First-principles data

compound	space group	case	theory	remark	result
tetragonal (P42/nmc) ZrO2 with Cr on 6.25% of the cation sites and compensating vacancies on 1.56% of the O sites	-	stress-free, one quasi-random Zr30Cr2O63 cell	r²SCAN+rVV10	not checked against measurements	min(a$_{pc}$, b$_{pc}$, c$_{pc}$) 5.078 Å; b$_{pc}$ (a$_{pc}$ ≤ b$_{pc}$ ≤ c$_{pc}$) 5.080 Å; largest of the three pseudocubic cell lengths 5.195 Å
gas-phase dissociative electron attachment e⁻ + allyl → C2H3⁻ + CH2	-	parent molecule: allyl radical	CCSD(T)//ωB97X-D3(BJ)	not checked against measurements	thermochemical threshold at 0 K 4.59 eV
thermal ALD of Mo3Si on Si-terminated Mo3Si(110) from Mo(N(CH3)2)4, then SiCl4, then H2	-	doses: 10 Pa for 2 s then 100 Pa for 10 s then 100 Pa for 10 s, with 5 s purges	a mean-field microkinetic model on RPBE//rev-vdW-DF2 (worse than guessing on published processes)	this model missed its lab check; growth from the precursor alone may be false; the model has no sink for the precursor's carbon, so any that stays limits growth; saturation is unsure, as dense layers rebuild the surface; no growth of Mo3Si; that may be false, as this functional puts deposition too far uphill	net growth per cycle (GPC) of Mo at 100 °C 0.00 atoms/nm²; net growth per cycle (GPC) of Si at 100 °C 0.00 atoms/nm²; net growth per cycle (GPC) of Mo at 200 °C 0.00 atoms/nm²; net growth per cycle (GPC) of Si at 200 °C 0.00 atoms/nm²; net growth per cycle (GPC) of Mo at 300 °C 0.00 atoms/nm²; net growth per cycle (GPC) of Si at 300 °C 0.00 atoms/nm²
wurtzite GaN	P63mc	Mo on Ga's site, charge +1, 2 unpaired electrons, no free-carrier scattering, 1e20 defects/cm³, averaged over directions	PBEsol (partly with r²SCAN force constants) + T-matrix and Boltzmann transport	the same calculation in r2SCAN missed its lab check on dopants that give free carriers; the defect's scattering is probably a little low; leaves out scattering by the defect's spin or reorientation; from a small supercell, whose images affect the defect strongly	lattice thermal conductivity κ$_{L}$ at 300 K including only the force-constant perturbation of the defect 148 W/(m K)
the third transition state in the aqueous cleavage of the Si-Si bond of Si(SiH3)2(OH)-SiH3 (a cluster model of silicon) by OH⁻ with N(CH3)4⁺	-	3 further explicit waters, etchant at 1 mol/L, its parts already together, associative path; at this point: H transfer	B3LYP-D4/C-PCM	-	Si–Si(leaving group) distance 4.061 Å; imaginary frequency magnitude 1019 cm-1
amorphous multicomponent oxide with In, Ga and Zn cations in a mole ratio of 4:2:3	-	In atom (neighbours O at 2.08, 2.08, 2.16, 2.19 and 2.22 Å; nearest metal In at 3.07 Å), defect-free quenched configuration #1	HSE06 ΔSCF on r²SCAN geometries	not checked against measurements; a learned potential made the glass	In 3d BE shift vs. mean In BE of the defect-free film 0.24 eV
reduced-density amorphous InGaZnO$_{4}$ (ρ = 5.53 g cm⁻³)	-	O atom (bonded to 1 In, 1 Ga and 1 Zn; to 1 In, 1 Ga and 2 Zn without the defect; 1.64 Å from the defect) at interstitial H (charge +1; as a hydroxyl; nearest metals Ga at 2.5 Å, In at 2.7 Å, In at 2.7 Å, In at 2.8 Å and Zn at 3.1 Å)	r²SCAN	such values missed their lab check; a learned potential made the glass; the sign means little, as η is near 1	¹⁷O quadrupolar coupling constant C_Q 4.04 MHz; asymmetry parameter η of the electric field gradient tensor 1
sapphire (alumina)	-	($\mathrm{F_{O}}$ + $\mathrm{Ge_{Al}}$) complex, charge 0, atom: F with 3 Al at 1.79 to 2.08 Å, 1 O at 2.26 Å and 1 Ge at 2.33 Å, part of the defect	PBEsol ΔSCF on r²SCAN geometries	such values missed their lab check, which had only other elements	F 1s binding energy minus that of fluorine substituting for oxygen in charge state +1 -1.20 eV